With PBEsol, we obtain for Li2VSe2 (Fmm2, No. 42) ((001) in-plane biaxial strain of +2%) a D(E) averaged from about 0.2 eV below to about 0.2 eV above EF of 0.536 states/eV per atom, a spin polarisation in the vicinity of the Fermi level of 92.64 %, a largest atomic spin magnetic moment of 2.414 Bohr magnetons, an E_strained − E_unstrained of 3.166 meV per atom and an average in-plane stress (tensile positive) of 1.323 GPa.
With PBE, we obtain for rock-salt lanthanum monosulphide a D(E) averaged from about 0.2 eV below to about 0.2 eV above EF of 0.580 states/eV per atom and an average vF of 6.880 10⁵ m/s.